[r²SCAN with independent particles and HSE06's gap] Mg2ZnTe3 (Cc): ν_d = 9.65, spread of the absorption onset energy E_onset between polarisations = 0.02 eV, high-frequency dielectric constant ε_∞ in the independent-particle approximation = 5.79, maximum theoretical power conversion efficiency (PCE) of a solar absorber layer 500 nm thick = 5.8 %, absorption coefficient at 589 nm = 0.00 per μm
[r²SCAN with independent particles and HSE06's gap] CaSnO3 (Pnma): ν_d = 36.4, spread of the absorption onset energy E_onset between polarisations = 0.15 eV, high-frequency dielectric constant ε_∞ in the independent-particle approximation = 3.66, maximum theoretical power conversion efficiency (PCE) of a solar absorber layer 500 nm thick = 0.0 %, absorption coefficient at 589 nm = 0.00 per μm
[r²SCAN with independent particles and HSE06's gap] Al2O3 (alumina) (Pbcn): ν_d = 88.6, spread of the absorption onset energy E_onset between polarisations = 0.18 eV, high-frequency dielectric constant ε_∞ in the independent-particle approximation = 3.03, maximum theoretical power conversion efficiency (PCE) of a solar absorber layer 500 nm thick = 0.0 %, absorption coefficient at 589 nm = 0.00 per μm; vs measured: Al2O3 (phase not stated): electronic permittivity = 3.1 (from n squared)
[r²SCAN with independent particles and HSE06's gap] ZrGe2O6 (P-31m): ν_d = 44.4, spread of the absorption onset energy E_onset between polarisations = 0.01 eV, high-frequency dielectric constant ε_∞ in the independent-particle approximation = 3.90, maximum theoretical power conversion efficiency (PCE) of a solar absorber layer 500 nm thick = 0.0 %, absorption coefficient at 589 nm = 0.00 per μm